{"formula": "the product complex of the gas-phase abstraction MoH2Cp2 + Cl → MoHCp2 + HCl", "case": "doublet", "xc": "r2SCAN-D4//ωB97X-D3(BJ)", "remark": "not checked against measurements", "enthalpy relative to the separated reactants at 298 K [kJ/mol]": -184.5}
{"formula": "the reaction SiHCl2* → SiCl2* + H* on Mo(110)", "xc": "rev-vdW-DF2", "remark": "further bonds break past the saddle", "length of the breaking Si-H bond in the transition state [angstrom]": 2.11, "modulus of the imaginary harmonic frequency of the transition structure on a rigid slab [cm-1]": 630, "q_ads(TS), net Bader charge [e]": -0.70, "ΔZPE‡ (forward) [eV]": -0.08}
{"formula": "oxygen vacancy in amorphous In–Ga–Zn–O (In:Ga:Zn = 1:3:6)", "case": "154-atom model no. 5", "xc": "HSE06 + transition-state theory with r2SCAN prefactors", "remark": "a learned potential made the glass; not checked against measurements", "activation energy of the defect diffusion coefficient, charge +2, 100–400 °C [eV]": 1.61, "log10 D0 (cm²/s), q = +2, 100–400 °C": -1.1}
{"formula": "gas-phase reaction Sc(NEtMe)3 → Sc(NEtMe)2 + NEtMe", "xc": "ωB97M-V//PBE0-D3(BJ)", "remark": "not checked against measurements", "bond dissociation enthalpy at 298 K [kJ/mol]": 367.3, "reaction free energy at 298 K and 1 bar [kJ/mol]": 306, "reaction free energy at 500 K and 1 bar [kJ/mol]": 263, "reaction free energy at 700 K and 1 bar [kJ/mol]": 221}
{"formula": "C dangling bond (backed by three Si, a C adatom on the hollow site) near the interface of SiO2 on the polar faces of 4H-SiC (model 4)", "case": "0.5 Å into the amorphous SiO2 from interface 1, the Si face, (0001), of 4H-SiC against SiO2, total charge 0, reaction: C• + H2 → C-H + H", "xc": "HSE06", "remark": "one path at one site in one model; the released atom ends up bonded, not free; this method missed its lab check", "activation energy of the forward reaction [eV]": 0.41, "Ea,rev [eV]": 2.73, "energy of reaction (final minus initial state) [eV]": -2.32}
{"formula": "Ba-doped SrTiO3 perovskite (1 Ba replacing Sr per 4 f.u.)", "case": "film orientation: (111), biaxial strain: +2%, SG: Pm", "xc": "DD-PBE0 on r2SCAN+rVV10 geometries", "remark": "not checked against measurements; for one orientation of the dopants", "theoretical E_gap [eV]": 3.71}
{"formula": "Ge-I", "case": "substitutional Y dopant, q = -1, Y relaxed off-site, no electron–phonon scattering", "xc": "PBEsol (partly with r2SCAN force constants) + T-matrix and Boltzmann transport", "remark": "the same calculation in r2SCAN missed its lab check on dopants that give free carriers; from a small supercell, whose images affect the defect strongly; the host's gap nearly or wholly closes in this functional; rough, as an atom is too loosely held to be harmonic; rough, as it relaxed to another structure than r2SCAN's; that move may be an artifact of one k-point; rough, as its distortion may be an artifact of one k-point", "300 K lattice thermal conductivity at a defect density of 1E17 cm-3 [W m⁻¹ K⁻¹]": 49.4, "lattice thermal conductivity at 300 K for a defect concentration of 1 × 10¹⁸ cm⁻³ [W m⁻¹ K⁻¹]": 46.3, "κL at 300 K with 1 × 10¹⁹ defects/cm³ [W m⁻¹ K⁻¹]": 34.6, "lattice thermal conductivity at 300 K for a defect concentration of 1 × 10²⁰ cm⁻³ [W m⁻¹ K⁻¹]": 16.0}
{"formula": "gas-phase dissociative electron attachment e⁻ + GaMe(NH3) → Ga(NH3)⁻ (as loosely held pieces) + CH3", "xc": "r2SCAN-D4//ωB97X-D3(BJ)", "remark": "not checked against measurements", "thermochemical onset at 0 K [eV]": 2.20}
{"formula": "Ru on Si's site in a stack of amorphous SiO2 between Ru(0001) electrodes with 1.1 more O per nm²", "case": "at interface 1, 2.1 Å from the electrode's outer plane, bonded to 4 O, 10.5×10¹³ per cm²", "xc": "r²SCAN", "remark": "one site in one model; includes another atom's leaving its site; not checked against measurements", "formation energy at the electrode's Fermi level (against hcp Ru and Si) [eV]": 4.95}
{"formula": "NiAl", "sg": "Pm-3m", "case": "Pd substituting for Al at the (112) antiphase boundary, rigid-body shift (1/2)[11-1]", "xc": "r²SCAN", "QTAIM charge of Pd in the site adjacent to the fault plane [e]": -1.37, "nearest-neighbour distance of Pd at the site closest to the fault plane [angstrom]": 2.471, "Q_Bader(Pd), far from the fault [e]": -0.83, "nearest-neighbor distance of Pd far from the fault [angstrom]": 2.593, "defect relaxation volume away from the fault, in the bulk-like region [Å3]": 2.2}
{"formula": "TiN(111) + 1 ML O (next-layer N sites) + 1/3 ML H (on O)", "case": "reaction O-H* + MoCl5 → O-MoCl4* + HCl at a full inhibitor layer of trimethoxy(propyl)silane (bound by Si(nPr)(OMe)3 + H* → SiC5H13O2* + CH4O; 1.8 per nm²), surface cell area 1.62 nm²", "xc": "r2SCAN+rVV10", "remark": "not checked against measurements; from a constrained structure, not a true saddle", "transition-state energy relative to the separated reactants [eV]": -1.16, "increase in TS energy caused by the inhibitor, relative to the uninhibited surface, each at its best site [eV]": 0.17}
{"formula": "InGaZnO4 in a low-density amorphous state at 4.75 g/cm³", "case": "Ga atom (bonded to 4 O; 3.33 Å from the defect) at an O vacancy (charge 0; the missing O was bonded to 2 In, 1 Ga and 1 Zn; nearest metals Zn at 1.8 Å, Ga at 1.9 Å, In at 2.6 Å, In at 2.6 Å and Ga at 3.3 Å)", "xc": "r²SCAN", "remark": "not checked against measurements; a learned potential made the glass; with the core hole its sign may differ", "Ga 1s BE shift (initial state only) vs. mean Ga BE of the defect-free film [eV]": -0.21, "Ga 1s binding energy shift in the initial-state approximation, relative to the same atom without the defect [eV]": 0.03}
{"formula": "bixbyite In2O3", "sg": "Ia-3", "case": "Ge on In's site, in its lowest form at each charge", "xc": "DD-r2SCAN", "remark": "not checked against measurements", "lowest principal elastic dipole moment at charge +1 and EF = Ev (positive sign: defect expands the lattice) [eV]": -13.5, "middle eigenvalue of the elastic dipole tensor, charge state +1, EF at the valence band maximum (positive for lattice expansion) [eV]": -13.5, "most positive principal value of the elastic dipole tensor for charge state +1, Fermi level pinned at the VBM (positive for an expansive defect) [eV]": -9.3}
{"formula": "reactant complex of the gas-phase silylation Cu(iPr-amd) + SiH4 → Cu(SiH3) + HiPr-amd", "case": "singlet; HiPr-amd: N,N'-diisopropylacetamidine, iPr-amd: N,N'-diisopropylacetamidinate", "xc": "ωB97X-D3(BJ)", "molar entropy at 298 K and 1 bar referenced to the isolated reactants [J/(mol K)]": -140.3, "d(Cu–H) of the additional bond between the reactants [angstrom]": 1.55, "Mayer bond order for the additional inter-reactant Cu-H bond": 0.43, "overall charge on the first reactant's atoms by Hirshfeld (stockholder) partitioning [e]": 0.05}
{"formula": "amorphous Y2O3 on amorphous SiO2", "case": "Y atom (bonded to 6 O at 2.13 to 2.67 Å; 0.5 Å into the amorphous Y2O3 from the interface) in a stack", "xc": "HSE06", "remark": "one small model of the interface", "IAO atomic charge of yttrium in the electronic ground state [e]": 1.33}
{"formula": "near-interface H interstitial at coherently strained Al0.25Ga0.75N on GaN(0001)", "case": "GaN side of interface 1 ((0001) Ga face, adjoining Al0.25Ga0.75N), distance 5.3 Å, bonded neighbors 1 N for charge +1 and 3 Ga for charge -1", "xc": "HISS", "remark": "one site in one model; the same calculation in HSE06 missed its lab check", "+1/-1 CTL relative to the GaN VBM [eV]": 3.35}